DFT results

crystal; symmetry; system; theory; remark; result
clean Al(111); -; "surface Al atom (bonded to 9 Al, and to F of the adsorbate; 0.2 Å above the adsorbate-free surface's top heavy atom) beside reacted hexafluorobutadiene (split into 2 × F (on Al) and C4F4 (on Al)), surface coverage 0.91 nm⁻²"; r2SCAN+rVV10; other products may be lower; "minimum Al–Al bond length 2.73 angstrom; upper end of the Al–Al bond-length range 2.99 angstrom; Al–F bond length to the adsorbate 1.68 angstrom"
reactant-complex minimum on the gas-phase potential energy surface for the protolysis Ti(CH₃)Cl₃ + (CH₃)₃CNH₂ → Ti((CH₃)₃CNH)(CH₃)Cl₂ + HCl; -; multiplicity: singlet; PBE0-D3(BJ)//ωB97X-D3(BJ); not checked against measurements; enthalpy change from the free reactants at 298 K -69.2 kJ/mol
amorphous phase of InGaZnO₄ (270 K/ps quench); -; "O atom (bonded to 2 Ga and 1 Zn; 2.48 Å from the defect) at an O vacancy with one H 2.1 Å away (charge -1; as H on metal; the missing O was bonded to 1 Ga and 3 Zn; the metals nearest to the vacant site are Ga at 1.7 Å, Zn at 1.8 Å, Zn at 2.0 Å, Zn at 2.6 Å and Zn at 2.7 Å)"; r²SCAN; "not checked against measurements; a learned potential made the glass; it may ionize in a larger cell; metals trap two of the electrons, and in HSE06 such forms are almost never as stable as charge +1; includes a lasting rearrangement of the glass; without the cell's charged background, about 0.2 eV higher per unit of positive charge; with the core hole its sign may differ"; "initial-state O 1s binding energy relative to the average for oxygen in the defect-free film -0.17 eV; initial-state O 1s core-level binding energy shift relative to the same atom in the defect-free structure 0.22 eV"
O vacancy with added N near the amorphous Hf₀.₅Zr₀.₅O₂/amorphous SiO₂ interface; -; a-Hf₀.₅Zr₀.₅O₂ side of interface 1, d = 1.2 Å; TASK; "one site in one model; shallow levels aren't counted; the passivant doesn't stay bonded at the defect; the defect moves or rebonds away from this site; includes a wider rearrangement of the stack; a more oxidized form may be more stable"; "equilibrium trap charge state with E_F at E_v of a-Hf₀.₅Zr₀.₅O₂ 5 e; equilibrium charge state at E_F = E_C in a-Hf₀.₅Zr₀.₅O₂ -1 e"
monoclinic ZrO₂; P2₁/c, no. 14; complex of niobium on the zirconium site and lanthanum on the zirconium site, ground-state configuration in each charge state; r²SCAN; not checked against measurements; "relaxation volume ΔV_rel of the 0 charge state 9.5 Å^3; slope of the defect formation energy versus biaxial strain in the (001) plane (tensile positive) for charge state 0 -153 meV/%; strain derivative of the defect formation energy under uniaxial tension along [100], charge state 0 -46 meV/%"
H-terminated Si₀.₅Ge₀.₅(100)-(2×1) with one H per dimer atom; -; etch step (*Ge)2(*SiH)Ge• + ClF3(g) → (*Ge)2(*SiH)GeF + ClF2(g) (the dangling bond taking F from ClF3), 1.22 nm² slab model; HSE06-D3(BJ)//r2SCAN+rVV10; "this method missed its lab check on barriers; a structure isn't fully relaxed; no saddle was found; one random arrangement of the alloy; other bonds change too; semilocal DFT tends to lower or remove radicals' barriers"; effective barrier (largest energy rise from an earlier to a later state along the pathway, including desorption) 2.50 eV
the reaction Si2H6* → 2 SiH3* on Si-terminated MnP-type RhSi(011) (axes b < a < c) precovered with 12.6 Si per nm²; -; 1.58 nm² cell; RPBE//rev-vdW-DF2; "the search may have missed a lower arrangement of the layer; the clean surface was searched harder than the layer; it binds differently on the clean surface; the clean surface's value is doubtful"; transition-state destabilization relative to the clean surface, both energies referenced to the gas (positive = less stable) 0.52 eV
amorphous GeSe2; -; one Ne atom, at one cell's bottleneck, in a ring of 10 Ge and 10 Se atoms, centred 2.53 Å from the nearest atom of the undisturbed glass, closest contact Ne to Se 2.77 Å; r2SCAN on r2SCAN+rVV10 geometries; "not checked against measurements; a learned potential made the glass; the top is approximate, as no saddle converged"; "activation energy of permeability (peak of the lowest-barrier path across the glass, gas-phase reference) 0.44 eV; bottleneck energy of the easiest diffusion path through the glass, relative to the most stable site 0.49 eV"
Si dangling bond (backed by two O and one Si) with P in place of the Si near the interface of SiO2 on Si(111); -; a-SiO₂ side of interface 1, d = 1.4 Å; HSE; "one site in one model; not checked against measurements"; passivation reaction energy (negative if exothermic) exchanging atoms with black P and Si (Fermi level at mid-gap of Si) 0.60 eV
unsupported (111) nanosheet comprising 6 cationic layers of orthorhombic Pca21-HfO₂; -; polar axis c, with 1 × (OH⁻ added on the positive face and H⁺ added on the negative face), doped with 1 Ti for Hf per 45 Å² cell, dopants in the outermost cation layer at the polarization's positive face; r2SCAN on r2SCAN+rVV10 geometries; the same calculation in r2SCAN+rVV10 missed its lab check; segregation energy relative to the slab center (negative = favorable) -0.382 eV per Ti
Zr; P6₃/mmc, no. 194; substitutional tin impurity; PBEsol on r2SCAN geometries; not checked against measurements; solution energy of Sn relative to bulk Sn -1.39 eV
reaction Ru(dmbd)(CO)3* → Ru(CO)3* + dmbd* on Al-terminated RuAl(100) precovered with 1.9 CH3CH(CH2)CH3 per nm²; -; 1.61 nm² cell, dmbd: 2,3-dimethylbutadiene; r2SCAN+rVV10//rev-vdW-DF2; "the same calculation in rev-vdW-DF2 missed its lab check on clean surfaces' barriers; DFT didn't follow the whole path; the clean surface's value is doubtful"; transition-state destabilization relative to the clean surface, both energies referenced to the gas (positive = less stable) -0.18 eV